Simulation summary

## Mg on In's site with added H near the interface of amorphous HfO2 on amorphous In2O3, 3.0 Å into the amorphous In2O3 from interface 1
r²SCAN results
remark: one site in one model; includes a wider rearrangement of the stack; not checked against measurements
binding energy (positive if bound) relative to interstitial H 4.9 Å into the amorphous In2O3, Fermi level at mid-gap of amorphous In2O3: 0.26 eV